Crystal & Symmetry & System & Method & Result \\
\hline
In$_3$CuLa & I4mm, tetragonal & - & MS-PBEl & average DOS within approximately ±0.2 eV of the Fermi level 0.321 states/eV per atom \\
Y2NS & P63/mmc & - & hybrid DFT (HSE06) & average DOS within approximately ±0.2 eV of the Fermi level 0.310 states/eV per atom \\
CuV$_3$ & Cmmm, orthorhombic & at 10 GPa & rSCAN & average DOS within approximately ±0.2 eV of the Fermi level 0.832 states/eV per atom; ⟨v$_F$⟩ 3.573 10⁵ m/s \\
AlCoIrZr & F$\bar{4}$3m, cubic & +1.2% biaxial strain in the (001) plane & WC & average DOS within approximately ±0.2 eV of the Fermi level 0.355 states/eV per atom; ⟨v$_F$⟩ 3.770 10⁵ m/s; spin polarization ratio near the Fermi energy 73.39 %; largest atomic spin magnetic moment 0.973 Bohr magnetons \\
VWTa$_2$ & P4/mmm, tetragonal & - & optB88-vdW & average DOS within approximately ±0.2 eV of the Fermi level 1.263 states/eV per atom; ⟨v$_F$⟩ 4.715 10⁵ m/s \\
ordered Ta$_{0.8}$Nb$_{0.2}$W & P4/mmm, tetragonal & - & AM05 & average DOS within approximately ±0.2 eV of the Fermi level 0.703 states/eV per atom \\
AlZnTa$_4$N$_2$ & P$\bar{6}$m2, hexagonal & on the lattice of V4ZnAlN2 & DFT-PBEsol & average DOS within approximately ±0.2 eV of the Fermi level 0.474 states/eV per atom \\
ReMo$_2$SSe$_5$ & Cm, monoclinic & -1.6% biaxial strain in the (001) plane & DFT (LDA) & average DOS within approximately ±0.2 eV of the Fermi level 0.448 states/eV per atom \\